Simulation summary

r2SCAN+rVV10 predicts that triclinic Ag₁₆In₁₅RuTe₂₄Se₈ [P1] has a crystal density of 5.96 g/cm3, an E_hull (compound itself excluded from the hull) of 45 meV/atom and a cohesive energy (E_coh) of 3.12 eV atom⁻¹.

r2SCAN predicts that a neutral tungsten-site vacancy (VW) in monoclinic rubidium lanthanum tungstate [C2/m] has a vacancy-induced Δμ_tot of 0.00 Bohr magnetons.